DFT results

When willemite-II Si3N4 [I-43d, cubic] (biaxially strained by -1.5% in the (111) plane, cell otherwise fixed) is calculated with SCAN, the total energy per atom referenced to zero strain is 10.28 meV/atom and the mean in-plane stress (negative in compression) is -11.22 GPa.
We ran PBE on Cd5SSe2Te2 [R3m] (-4.5% biaxial strain in the (0001) plane, other dimensions held) and found that its total energy per atom referenced to zero strain is 44.29 meV/atom and its mean in-plane stress (negative in compression) is -5.225 GPa.
When MgZnO2 [R-3m] (+2% biaxial strain in the (0001) plane) is calculated with PET-OMat-S (machine-learned potential), the total energy per atom referenced to zero strain is 7.930 meV/atom and the mean in-plane stress (negative in compression) is 6.252 GPa.
We ran PET-MAD-S 1.6 (machine-learned potential) on LaNiBN [P4/nmm, tetragonal] ((100) plane strained biaxially by +1.5%) and found that its total energy per atom referenced to zero strain is 3.618 meV/atom and its mean in-plane stress (negative in compression) is 2.993 GPa.
When ZrO2 [Pca2_1, orthorhombic] ((001) plane strained biaxially by -1%) is calculated with rigid-ion Morse (force field), the total energy per atom referenced to zero strain is 4.502 meV/atom and the mean in-plane stress (negative in compression) is -6.396 GPa.
When ordered In0.75Ga0.25N [Pm, monoclinic] (uniaxial ε_[010] = +1.6%, ε_⊥ = 0) is calculated with PBEsol, the total energy per atom referenced to zero strain is 2.391 meV/atom and the uniaxial stress σ (positive in tension) is 3.511 GPa.
We ran SevenNet-0 (machine-learned potential) on InAlGa2N3P [Pm, monoclinic] ((001) plane strained biaxially by -3%) and found that its total energy per atom referenced to zero strain is 13.65 meV/atom and its mean in-plane stress (negative in compression) is -5.034 GPa.
When GaNbS4 [P2/m, monoclinic] ((100) plane strained biaxially by -1.5%) is calculated with PBE+D3(BJ), the total energy per atom referenced to zero strain is 4.918 meV/atom and the mean in-plane stress (negative in compression) is -2.484 GPa.
We ran PET-OMat-S (machine-learned potential) on NiTa2O6 [P-1, triclinic] ((001) plane strained biaxially by +2%) and found that its total energy per atom referenced to zero strain is 4.327 meV/atom and its mean in-plane stress (negative in compression) is 2.471 GPa.
When SnPbSeTe [P4/mmm, tetragonal] (uniaxial [001] strain of -1.5%) is calculated with r2SCAN, the total energy per atom referenced to zero strain is 2.955 meV/atom and the uniaxial stress σ (positive in tension) is -2.005 GPa.
We ran PBE on Ag3AuCu2Sn2 [Amm2] (-1.5% biaxial strain in the (001) plane) (remark: doubtful) and found that its total energy per atom referenced to zero strain is 1.707 meV/atom.
We ran GFN1-xTB (tight binding) on ordered GaP0.25As0.75 [I-42m, tetragonal] ((001) plane strained biaxially by -1.5%) and found that its total energy per atom referenced to zero strain is 3.090 meV/atom and its mean in-plane stress (negative in compression) is -1.427 GPa.
We ran LDA on GeSb2SeTe3 [Cm, monoclinic] (biaxially strained by -3% in the (010) plane, cell otherwise fixed) and found that its total energy per atom referenced to zero strain is 18.15 meV/atom and its mean in-plane stress (negative in compression) is -3.717 GPa.
When ordered MoSe1.5Te0.5 [P3m1, trigonal] (uniaxial [0001] strain of +1.5%) is calculated with LDA, the total energy per atom referenced to zero strain is 0.856 meV/atom and the uniaxial stress σ (positive in tension) is 0.844 GPa.
When FeGa3 [P42/mnm] (+3% biaxial strain in the (001) plane, other dimensions held) is calculated with PBE (remark: doubtful), the total energy per atom referenced to zero strain is 19.84 meV/atom.
When TiRuIrAl [P4mm, tetragonal] ((110) plane strained biaxially by +2.4%) is calculated with MACE-MPA-0 (machine-learned potential), the total energy per atom referenced to zero strain is 20.47 meV/atom and the mean in-plane stress (negative in compression) is 9.025 GPa.
When millerite (NiS) [R3m, rhombohedral] ((0001) plane strained biaxially by +2%) is calculated with PET-MAD-S 1.6 (machine-learned potential), the total energy per atom referenced to zero strain is 6.799 meV/atom and the mean in-plane stress (negative in compression) is 3.744 GPa.
We ran PET-OMAD-S (machine-learned potential) on hcp Mg [P63/mmc] (+3% biaxial strain in the (10-10) plane, other dimensions held) and found that its total energy per atom referenced to zero strain is 9.687 meV/atom and its mean in-plane stress (negative in compression) is 2.158 GPa.
We ran PBE+D3(BJ) on BiSbSe2Te [C2/m, monoclinic] (uniaxial [001] strain of -3%) and found that its total energy per atom referenced to zero strain is 4.640 meV/atom and its uniaxial stress σ (positive in tension) is -1.675 GPa.
When Ru2P [Pnma, orthorhombic] ((001) plane strained biaxially by -0.5%) is calculated with SevenNet-l3i5 (machine-learned potential), the total energy per atom referenced to zero strain is 0.243 meV/atom and the mean in-plane stress (negative in compression) is -0.561 GPa.
When ZnGeN2 [P21/c] (+2% uniaxial strain along [100]) is calculated with LDA, the total energy per atom referenced to zero strain is 2.908 meV/atom and the uniaxial stress σ (positive in tension) is 4.061 GPa.
When TiVGa5 [Pmc2_1, orthorhombic] (biaxially strained by +2% in the (010) plane, cell otherwise fixed) is calculated with PET-OMAD-S (machine-learned potential), the total energy per atom referenced to zero strain is 9.366 meV/atom and the mean in-plane stress (negative in compression) is 4.642 GPa.
When PbCd5S2Se4 [Cm, monoclinic] (uniaxial [010] strain of -0.75%) is calculated with MACE-MPA-0 (machine-learned potential), the total energy per atom referenced to zero strain is 0.172 meV/atom and the uniaxial stress σ (positive in tension) is -0.241 GPa.
When TaVO5 [Pnma, orthorhombic] (biaxially strained by -3.6% in the (001) plane, cell otherwise fixed) is calculated with r2SCAN, the total energy per atom referenced to zero strain is 38.31 meV/atom and the mean in-plane stress (negative in compression) is -9.974 GPa.
We ran PBE on WAl4 [Cm, monoclinic] ((010) plane strained biaxially by -0.5%) and found that its total energy per atom referenced to zero strain is 0.697 meV/atom and its mean in-plane stress (negative in compression) is -1.327 GPa.
When Pb3ZrTi2O9 [Pmm2, orthorhombic] (biaxially strained by +3% in the (100) plane, cell otherwise fixed) is calculated with PET-OMat-S+D3(BJ) (machine-learned potential), the total energy per atom referenced to zero strain is 15.05 meV/atom and the mean in-plane stress (negative in compression) is 5.295 GPa.
When SnSi7 [R3m] (-1% biaxial strain in the (0001) plane) is calculated with PET-OMAD-S (machine-learned potential), the total energy per atom referenced to zero strain is 2.229 meV/atom and the mean in-plane stress (negative in compression) is -1.667 GPa.
We ran PBEsol on LaLuAl2O6 [R32, rhombohedral] ((0001) plane strained biaxially by -1.2%) (remark: doubtful) and found that its total energy per atom referenced to zero strain is 4.856 meV/atom.
We ran HSE06+D3(BJ) on Mg4As2O9 [P-3c1, trigonal] (biaxially strained by -3.6% in the (0001) plane, cell otherwise fixed) (remark: doubtful: it includes the strain energy of another functional's geometry) and found that its total energy per atom referenced to zero strain is -16.98 meV/atom.
We ran SevenNet-l3i5 (machine-learned potential) on ordered Hf0.5Zr0.5O2 [Pc, monoclinic] ((100) plane strained biaxially by +0.5%) and found that its total energy per atom referenced to zero strain is 0.626 meV/atom and its mean in-plane stress (negative in compression) is 1.714 GPa.
When elpasolite Cs2LiYCl6 [Fm-3m, cubic] (uniaxial [110] strain of -1%) is calculated with optB88-vdW, the total energy per atom referenced to zero strain is 0.345 meV/atom and the uniaxial stress σ (positive in tension) is -0.390 GPa.
We ran MEAM (force field) on B2 AlPd [Pm-3m, cubic] (uniaxial [110] strain of -0.8%) and found that its total energy per atom referenced to zero strain is 0.312 meV/atom and its uniaxial stress σ (positive in tension) is -0.938 GPa.